Computed values

When Li12B2P6O16 (space group P21) is calculated with r2SCAN+rVV10, the net magnetic moment is 0.00 μB/atom.

When MgInAl2As3Se (space group Pmm2) is calculated with HSE06 hybrid DFT, the net magnetic moment is 0.00 μB/atom.

When Cd2AuGaTe4 (space group I-42m) is calculated with r2SCAN meta-GGA, the net magnetic moment is 0.00 μB/atom.

We ran DFT (PBEsol) on LiHoMgWN4 (space group Pc) (remark: 4f moments left out) and found that its net magnetic moment is 0.00 μB/atom.

When Ir13Ag9S24 (space group P-31m) is calculated with HSE06 hybrid DFT, the net magnetic moment is 0.00 μB/atom.

When In2Ca3Si3O12 garnet is calculated with r2SCAN meta-GGA, the net magnetic moment is 0.00 μB/atom.

When KY2S3 (space group P-3m1) is calculated with r2SCAN meta-GGA, the net magnetic moment is 0.00 μB/atom.

We ran HSE06+D3 on 1T-HfS2 (space group P-3m1) and found that its net magnetic moment is 0.00 μB/atom.

We ran r2SCAN meta-GGA on Na3B4C4 (space group P-6m2) and found that its net magnetic moment is 0.00 μB/atom.

When PbCs2Si (space group I41cd) is calculated with r2SCAN meta-GGA, the net magnetic moment is 0.00 μB/atom.

When Ga4CuMg2 (space group P4/mmm) is calculated with r2SCAN meta-GGA, the net magnetic moment is 0.00 μB/atom.

We ran r2SCAN meta-GGA on K3BaTa4O12 (space group Im-3m) and found that its net magnetic moment is 0.00 μB/atom.

We ran r2SCAN+U on Hf2MoO6 (space group P-1) (remark: the magnetic order is undecided) and found that its net magnetic moment is 0.22 μB/atom.

We ran r2SCAN+U on CoCsO2 (space group Cmcm) and found that its net magnetic moment is 0.00 μB/atom.

We ran r2SCAN meta-GGA on GaCr3 (space group Fm-3m) and found that its net magnetic moment is 0.74 μB/atom.

We ran DFT-LDA on TiLaN2 (space group P4/nmm) and found that its net magnetic moment is 0.00 μB/atom.